First-principles data

crystal & space group & system & theory & remark & E$_f$ [eV] \\
\hline
Ga2AlN3 & Cm & neutral Ga vacancy (site 4 of 4), 24-atom cell, from the pure elements & PBE+D3(BJ) & doubtful: it includes the strain energy of another functional's geometry & 7.42 \\
Al1 Ga1 O3 & R3c & neutral lithium at an interstitial site ($\mathrm{Li_{i}}$), 40-atom cell, from the pure elements & GGA-PBEsol & - & 1.82 \\
gallium(III) nitride & - & neutral nitrogen-site vacancy ($\mathrm{V_{N}}$), under +2% of biaxial strain in the (0001) plane, 36-atom cell, Ga-rich & GGA-PBEsol & - & 2.71 \\
molybdenite (molybdenum disulphide) & P6$_3$/mmc & neutral molybdenum-site vacancy ($\mathrm{V_{Mo}}$), under +1.5% of biaxial strain in the (0001) plane, 24-atom cell, S-rich & PBE+D3(BJ) & - & 3.89 \\